We ran HSE06 hybrid DFT on a monovacancy next to a N substitutional (v_{Si}–N_{Si}) in diamond cubic Si (charge 0, spin 1/2, about Cs symmetry, nucleus: Si with 4 Si at 2.35 to 2.37 Å, 3.82 Å from the atom with the most spin, mean of 2 alike) (remark: the isotropic part lacks core polarization) and found that its ²⁹Si isotropic hyperfine coupling constant is -29.2 MHz and its axial component b of the ²⁹Si hyperfine tensor (A∥ = a + 2b) is -4.64 MHz.
When a native Si interstitial (Si_{i}) in 4H-SiC (4H polytype, charge +3, spin 1/2, about C3v symmetry, nucleus: Si with 4 C at 1.83 to 2.06 Å and 1 Si at 2.36 Å, 2.36 Å from the atom with the most spin, mean of 3 alike) is calculated with HSE06 hybrid DFT (remark: this charge is never the stable one; the isotropic part lacks core polarization), the ²⁹Si isotropic hyperfine coupling constant is -48.9 MHz and the axial component b of the ²⁹Si hyperfine tensor (A∥ = a + 2b) is 0.45 MHz.
When an O dopant on a N site (O_{N}) in beta-Si3N4 in P6_3/m, hexagonal (charge -2, spin 1/2, on the N site with 3 Si at a mean 1.74 Å, about C1 symmetry, nucleus: Si with 1 O at 1.65 Å and 3 N at 1.75 to 1.82 Å, with the most spin) is calculated with PBEsol on HSE06 geometries (remark: this charge is never the stable one; the isotropic part lacks core polarization), the ²⁹Si isotropic hyperfine coupling constant is -263 MHz and the axial component b of the ²⁹Si hyperfine tensor (A∥ = a + 2b) is -23.1 MHz.